DFT results

When a complex of the Ga vacancy and Al substituting for Ga in GaN (gallium nitride) (defect charge -2, C1 point symmetry) is calculated with r2SCAN, the bond length Al-N (the shortest at the defect) is 1.802 Å and the net spin moment is 1 μB.